With r²SCAN, we obtain for HfZrRh in Cmcm (remark: metallic, and in good metals electrons carry most of the heat) a K/G of 2.49, a longitudinal sound velocity of 4.57 km s⁻¹, a transverse acoustic velocity of 2.34 km s⁻¹, a Debye velocity of 2.62 km s⁻¹, a characteristic Debye temperature Θ of 293 K and a κL,min of 0.72 W/m·K.
Calculations on TaRuAs in F-43m with r²SCAN yield a K/G of 2.83, a longitudinal sound velocity of 5.18 km s⁻¹, a transverse acoustic velocity of 2.54 km s⁻¹, a Debye velocity of 2.85 km s⁻¹, a characteristic Debye temperature Θ of 327 K and a κL,min of 0.85 W/m·K.
Calculations on Cs3B6H12Se4Br in P6_3mc with r²SCAN yield a K/G of 1.57, a longitudinal sound velocity of 2.66 km s⁻¹, a transverse acoustic velocity of 1.56 km s⁻¹, a Debye velocity of 1.73 km s⁻¹, a characteristic Debye temperature Θ of 201 K and a κL,min of 0.49 W/m·K.
Calculations on Ba2Pt4ZnGa3 in P-4m2 with r²SCAN (remark: metallic, and in good metals electrons carry most of the heat) yield a K/G of 5.07, a longitudinal sound velocity of 3.33 km s⁻¹, a transverse acoustic velocity of 1.31 km s⁻¹, a Debye velocity of 1.49 km s⁻¹, a characteristic Debye temperature Θ of 161 K and a κL,min of 0.44 W/m·K.
Calculations on ScPtGa in Pnma with r²SCAN (remark: metallic, and in good metals electrons carry most of the heat) yield a K/G of 3.58, a longitudinal sound velocity of 4.31 km s⁻¹, a transverse acoustic velocity of 1.95 km s⁻¹, a Debye velocity of 2.19 km s⁻¹, a characteristic Debye temperature Θ of 253 K and a κL,min of 0.68 W/m·K.
With r²SCAN, we obtain for yttrium gallium garnet (YGG) a K/G of 1.95, a longitudinal sound velocity of 7.14 km s⁻¹, a transverse acoustic velocity of 3.94 km s⁻¹, a Debye velocity of 4.39 km s⁻¹, a characteristic Debye temperature Θ of 578 K and a κL,min of 1.6 W/m·K. In the lab, Y3Ga5O12 (Ia-3d) shows a Debye temperature of 585 K (garnet, from elastic constants).
Calculations on Ca8Mg in I4/mmm with r²SCAN (remark: metallic, and in good metals electrons carry most of the heat) yield a K/G of 1.91, a longitudinal sound velocity of 4.49 km s⁻¹, a transverse acoustic velocity of 2.49 km s⁻¹, a Debye velocity of 2.78 km s⁻¹, a characteristic Debye temperature Θ of 241 K and a κL,min of 0.45 W/m·K.
With r2SCAN+rVV10, we obtain for Ba3Al2Se6 in C2/c a K/G of 1.92, a longitudinal sound velocity of 3.49 km s⁻¹, a transverse acoustic velocity of 1.94 km s⁻¹, a Debye velocity of 2.16 km s⁻¹, a characteristic Debye temperature Θ of 207 K and a κL,min of 0.42 W/m·K.
With r²SCAN, we obtain for Pt3Cu2Ag in P-3m1 (remark: metallic, and in good metals electrons carry most of the heat) a K/G of 2.85, a longitudinal sound velocity of 4.35 km s⁻¹, a transverse acoustic velocity of 2.13 km s⁻¹, a Debye velocity of 2.39 km s⁻¹, a characteristic Debye temperature Θ of 292 K and a κL,min of 0.81 W/m·K.
With r2SCAN+rVV10, we obtain for NbOI3 in C2 a K/G of 1.57, a longitudinal sound velocity of 2.49 km s⁻¹, a transverse acoustic velocity of 1.46 km s⁻¹, a Debye velocity of 1.62 km s⁻¹, a characteristic Debye temperature Θ of 153 K and a κL,min of 0.30 W/m·K.
Calculations on Ba2AgO3 in Immm with r²SCAN yield a K/G of 2.17, a longitudinal sound velocity of 4.60 km s⁻¹, a transverse acoustic velocity of 2.46 km s⁻¹, a Debye velocity of 2.74 km s⁻¹, a characteristic Debye temperature Θ of 311 K and a κL,min of 0.77 W/m·K.
With r²SCAN, we obtain for CaAgAlF6 in P-31c a K/G of 2.53, a longitudinal sound velocity of 5.27 km s⁻¹, a transverse acoustic velocity of 2.68 km s⁻¹, a Debye velocity of 3.01 km s⁻¹, a characteristic Debye temperature Θ of 377 K and a κL,min of 1.1 W/m·K.
Calculations on Sr8RhAgAu2 in P2/m with r²SCAN (remark: metallic, and in good metals electrons carry most of the heat) yield a K/G of 2.27, a longitudinal sound velocity of 2.80 km s⁻¹, a transverse acoustic velocity of 1.47 km s⁻¹, a Debye velocity of 1.65 km s⁻¹, a characteristic Debye temperature Θ of 142 K and a κL,min of 0.27 W/m·K.
Calculations on La5N4F in Immm with r²SCAN (remark: metallic, and in good metals electrons carry most of the heat) yield a K/G of 1.90, a longitudinal sound velocity of 5.33 km s⁻¹, a transverse acoustic velocity of 2.96 km s⁻¹, a Debye velocity of 3.30 km s⁻¹, a characteristic Debye temperature Θ of 372 K and a κL,min of 0.90 W/m·K.
With r2SCAN+U+rVV10, we obtain for MnF5 in P2_1 a K/G of 1.36, a longitudinal sound velocity of 3.00 km s⁻¹, a transverse acoustic velocity of 1.83 km s⁻¹, a Debye velocity of 2.02 km s⁻¹, a characteristic Debye temperature Θ of 261 K and a κL,min of 0.70 W/m·K.
Calculations on Ba2Rh4InSn in P-3m1 with r²SCAN (remark: metallic, and in good metals electrons carry most of the heat) yield a K/G of 2.71, a longitudinal sound velocity of 3.75 km s⁻¹, a transverse acoustic velocity of 1.87 km s⁻¹, a Debye velocity of 2.09 km s⁻¹, a characteristic Debye temperature Θ of 212 K and a κL,min of 0.48 W/m·K.